Formula; Symmetry; Theory; Computed band gap [eV]
Sr2RhPtZn6; Fm-3m, No. 225; DFT-r2SCAN; 0.00
In2NpCl6; P42/mnm, No. 136; r2SCAN+rVV10; 0.88
Na2CS3; C2/c; DFT-HSE06; 2.21
PaPu4S5; P-1, No. 2; DFT-r2SCAN; 0.08
La2Pt6BSb; Cm, No. 8; DFT-r2SCAN; 0.00
ZrHSCl; R3m, No. 160; DFT-HSE06; 2.99
CsLaMnTe3; Cmcm, No. 63; DFT-HSE06; 2.35
Hg2Pt3O8; R-3m; DFT-HSE06; 2.21